Ga7N8Sc in No. 8 by DFT (r2SCAN) => r2SCAN band gap at room temperature 2.24 eV